{"compound": "TaNbMo₂", "space_group": "P2/m, no. 10", "method": "DFT (PBEsol)", "lattice constant a [Å]": 2.802, "unit-cell parameter b [Å]": 4.456, "unit-cell parameter c [Å]": 5.305, "ρ [g/cm³]": 11.84, "mean nearest-neighbour distance [Å]": 2.741, "conventional unit cell angle β [degrees]": 99.52}